DFT results

At the rev-vdW-DF2//r²SCAN+rVV10 level, the reaction MoO2Br2 → MoO2Br* + Br* at a full inhibitor layer of bis(dimethylamino)dimethylsilane (bound by SiMe2(NMe2)2 → SiC6H17N2* + ½ H2; 2.0 per nm²), less one molecule per cell, on clean Mo(110) (supercell area of 1.54 nm²) (remark: not checked against measurements; other bonds change too) shows an E(adsorbed products) − E(separated reactants) of -5.63 eV.
According to PBE0-D3(BJ)//ωB97X-D3(BJ), the gas-phase dissociative electron attachment e⁻ + SiHEt2 → SiEt2 + H⁻ (remark: not checked against measurements) has an Eth (thermochemical, 0 K) of 2.29 eV.
According to r2SCAN, diffusion of interstitial zinc in ordered Hf0.5Zr0.5O2 (Pc, no. 7) (an ordered alloy, path: the lowest for long-range travel along one line, charge +2) (remark: a rival form or path lies close; not checked against measurements) has a migration barrier at a hydrostatic volumetric strain of -1.5% of 1.677 eV, a migration barrier at a hydrostatic volumetric strain of +1.5% of 1.636 eV, a migration energy at -2% biaxial strain in the (001) plane of 1.724 eV, a migration energy at +2% biaxial strain in the (001) plane of 1.662 eV, an Em under [100] uniaxial stress at -1% strain of 1.694 eV and an Em under [100] uniaxial stress at +1% strain of 1.620 eV.
According to HSE06 on r²SCAN+rVV10 geometries, a 180° domain wall on the (010) plane of Pca2_1 Hf0.5Zr0.5O2 (with the tetragonal pattern kept and the polar layers in register, cations ordered in planes that alternate along c) (remark: not checked against measurements) has a computed bandgap energy (of a single domain, on the supercell's k-mesh) of 5.62 eV, a computed bandgap energy (with the walls, on the supercell's k-mesh) of 5.55 eV, a VBM shift relative to a single domain of 0.09 eV and a conduction-band edge shift relative to a single domain of 0.02 eV.
At the B2GP-PLYP-D3(BJ)//ωB97X-D3(BJ) level, the gas-phase ion-pair formation e⁻ + ReO2H → Re(O)H⁺ + O⁻ + e⁻ (remark: not checked against measurements; a ground state's spin is unsure) shows an Eth (thermochemical, 0 K) of 13.94 eV.
According to r²SCAN+rVV10, the reaction [C6H5S]* + HfCl4 → Cl* + [C6H5S]HfCl3 at a full inhibitor layer of benzenethiol (bound by PhSH + NH2* → C6H5S* + NH3; 3.4 per nm²) on amorphous Si3N4 with surface densities of 4.3 NH2 and 4.3 NH per nm² (supercell area of 1.16 nm²) (remark: one patch of a glass that a learned potential made; the slab has a lower form) has a transition-state Bader charge of the reacting Si atom of 2.97 e, a transition-state Bader charge of the reacting S atom of -0.45 e, a transition-state Bader charge of the reacting Hf atom of 2.39 e and a transition-state Bader charge of the reacting Cl atom of -0.69 e.
At the harmonic transition-state theory on RPBE//rev-vdW-DF2 level, cyclo[C(C(CH3)2)CHCHC(CH3)CHCH]_ad → cyclo[C(C(CH2)(CH3))CHCHC(CH3)CHCH]_ad + H_ad on the (10-11) surface of Ru shows a log₁₀ of the forward rate constant kf (s⁻¹) at 200 °C of 9.8, a log₁₀ of the forward rate constant kf (s⁻¹) at 300 °C of 10.4, a log₁₀ of the forward rate constant kf (s⁻¹) at 400 °C of 10.7 and a log10(k_rev/s⁻¹) at 300 °C, per site at unit coverages of 5.4.
At the r2SCAN level, an In atom (with a share of the trapped electrons; neighbours O at 2.16, 2.21 and 2.26 Å; nearest metal Zn at 2.74 Å; 2.02 Å from the defect) at an O vacancy (charge 0; the missing O was bonded to 3 In and 1 Zn; nearest metals Zn at 1.8 Å, In at 2.0 Å, In at 2.5 Å, In at 2.7 Å and Zn at 2.8 Å) in amorphous In-Zn oxide (In:Zn = 1:1) (remark: such values missed their lab check, which had only other elements; a learned potential made the glass) shows a C_Q(¹¹⁵In) of -321 MHz and an EFG asymmetry parameter η of 0.23.
At the r²SCAN on r²SCAN+rVV10 geometries level, one Ne atom in amorphous hydrogenated carbon (a-C:H) containing 36 at.% hydrogen (C96H54 model) (most favorable site in one cell, center to nearest glass atom 2.71 Å before insertion, shortest contact after insertion 2.72 Å for Ne–H) (remark: not checked against measurements; the glass is a bond-switching model) shows a solution energy (relative to the free gas, negative if bound) of -0.05 eV.
At the optB88-vdW//rev-vdW-DF2 level, CH2NCH2/t-WSi2(112) (Si-terminated) (remark: the same calculation in rev-vdW-DF2 missed its lab check) shows a formation energy w.r.t. CH4(g) + NH3(g) + H2(g) of 1.36 eV.
According to HSE06, oxygen interstitial defect in amorphous In-Ga-Zn oxide of metal composition In:Ga:Zn = 3:2:1 (at a site where it rests at charge 0 as a peroxide ion, with O bonded to Ga at 1.91 Å, In at 2.16 Å, and O bonded to Zn at 1.98 Å, Ga at 2.01 Å, Fermi level at the conduction band minimum, against ½O2) (remark: a learned potential made the glass; not checked against measurements, and a related check on crystals missed; one site in one model) has an E_form, charge state 0 of 0.82 eV and an E_form, charge state -2 of -0.93 eV.
At the ωB97M-V//ωB97X-D3(BJ) level, the gas-phase dissociation ZrF2(NMe2)2⁻ → ZrF2(NMe2) + NMe2⁻ (remark: not checked against measurements; the ion is at best metastable; a dipole-bound anion wouldn't show in this basis) shows an E_diss at 0 K of 3.25 eV.
At the r2SCAN level, Ni5Ge3 (C2/c, no. 15) (r2SCAN-relaxed structure, c < b < a) shows a ⟨vF⟩ of 3.49 ×10⁵ m/s.
At the r²SCAN+rVV10 level, the polar o-phase of HfO2 (Pca2₁) (film orientation (111), biaxial strain ε = +2%) shows a crystallographic density of 10.316 g/cm³ and an effective polar phonon wavenumber of 289 cm^-1.
At the rev-vdW-DF2//r²SCAN+rVV10 level, the reaction Ge2H5* → GeH* + GeH4(g) (elimination from an adsorbed fragment; the group's GeH3 leaves with one of its own H atoms) at the two atoms of one dimer (Ge-Ge2H5 and Ge-H) on otherwise H-covered Si(001)-2×1 (2.36 nm² cell) (remark: not checked against measurements) shows a ΔE to the non-interacting products (reaction energy) of 1.38 eV, an energy of reaction to the adsorbed products (desorption not included) of 1.17 eV and a ΔE_des of the gaseous product of 0.21 eV.
According to r2SCAN, interstitial H in amorphous In-Ga-Zn oxide (In:Ga:Zn = 2:3:1) (174-atom sample no. 5, Fermi level at the conduction band minimum, against ½H2) (remark: a learned potential made the glass; not checked against measurements) has a minimum formation energy among the sites for charge +1 of -1.31 eV and a formation energy at the energetically preferred site for net charge -1, taking only the hydride form for the -1 state of 0.82 eV.
According to ωB97M-V/SMD//B3LYP-D4, Si–Si bond cleavage by aqueous F⁻ at the (100)-like Si(OH)F-Si edge site of the H-terminated Si10 cage cluster (3 added explicit waters, c(etchant) = 1 mol/L, along the associative path) (remark: this method missed its lab check) has a Gibbs free energy of the reactant complex relative to the separated reactants at 25 °C of 15.1 kJ mol⁻¹, a Gibbs free energy of the first intermediate (adduct) relative to the separated reactants at 25 °C of -0.3 kJ mol⁻¹, a second-intermediate free energy referenced to the free reactants (bond broken, entering group bonded to the centre, 25 °C) of 12.3 kJ mol⁻¹, a relative Gibbs energy of the third transition state (hydrogen transfer, 25 °C, separated reactants = 0) of 20.1 kJ mol⁻¹ and a ΔG of the product complex vs. separated reactants (25 °C) of -100.4 kJ mol⁻¹.
At the ωB97M-V//ωB97X-D3(BJ) level, gaseous SiHCl3 (name: trichlorosilane (TCS)) (remark: not checked against measurements) shows a negative-ion vertical detachment energy of 2.61 eV.
At the RPBE on rescaled r²SCAN geometries level, a free-standing 1.18 nm thick (111) film of Al3Sc (Pm-3m, no. 221) (slab of 5 atomic layers, ordered Cl adlayer (3.5 atoms/nm²) on the top surface, 300 K, transport along [10-1]) (remark: not checked against measurements) shows a ballistic conductance per unit width of 4.29 G₀/nm, a ballistic electrical conductance divided by cross-section area of 0.278 ×10¹⁵ S/m², a ballistic G/A as a fraction of the bulk value of 0.496, a bulk-normalized conductivity (CRTA, same τ as bulk) of 0.214 and a ballistic conductance normalised by that of the bare film for the same transport direction of 0.813.
At the a collision-limit estimate on r²SCAN-D4//PBE0-D3(BJ) level, the gas-phase reaction TiBr(OMe)3 → Ti(OMe)3 + Br (remark: not checked against measurements) shows a log10 of an upper bound on the high-pressure rate constant in s⁻¹ at 200 °C of -23.1, a log10 of an upper bound on the high-pressure rate constant in s⁻¹ at 300 °C of -15.8 and a log10 of an upper bound on the high-pressure rate constant in s⁻¹ at 400 °C of -10.7.
According to r²SCAN+rVV10//rev-vdW-DF2, the dissociation of adsorbed SiH2N(C(CH3)(NCH(CH3)2))(CH(CH3)2) into adsorbed iPr-amd and adsorbed SiH2 on Ni/Si-terminated NiSi(111) (iPr-amd: N,N'-diisopropylacetamidinate) (remark: not checked against measurements) has a reaction energy at infinite separation of the adsorbed species of -0.53 eV.
According to HSE06 on r²SCAN geometries, an O atom (bonded to 3 Ga; 2.70 Å from the defect) at an O vacancy holding one H (charge +1; as H on metal; the missing O was bonded to 3 Ga; nearest metals Ga at 1.7 Å, Ga at 1.9 Å, Ga at 2.1 Å, Ga at 3.3 Å and Ga at 3.4 Å) in amorphous Ga2O3 (remark: such values missed their lab check; a learned potential made the glass) has a ¹⁷O quadrupolar coupling constant C_Q of 6.76 MHz.
At the PBEsol level, Mn on Ir's site at the 1/2⟨110⟩ 60° dislocation in Ir (Fm-3m, no. 225) (slip vector 1/2⟨110⟩ on (111), line sense along ⟨110⟩, one defect per 8.1 Å of dislocation length) (remark: the same calculation in r2SCAN missed its lab check in other metals) shows a defect–dislocation binding energy, positive for attraction of 0.34 eV.
According to r²SCAN-D4//ωB97X-D3(BJ), dissociative electron attachment to gas-phase IrOI yielding IrI⁻ + O (remark: not checked against measurements; a ground state's spin is unsure) has an Eth (thermochemical, 0 K) of 3.24 eV.